MgZnO₂ (magnesium zinc oxide) [P4̄m2] by rSCAN (remark: doubtful: it includes the strain energy of another functional's geometry) → energy of mixing from ZnO and MgO in the F-43m structure -10.38 meV/atom
Mg₃ZnO₄ (magnesium zinc oxide) [P4̄3m] by rSCAN (remark: doubtful: it includes the strain energy of another functional's geometry) → energy of mixing from ZnO and MgO in the F-43m structure -7.733 meV/atom